DFT results

- CsF3Mo [P4/mmm]: r2SCAN+U cell volume per atom 19.2 Å^3/atom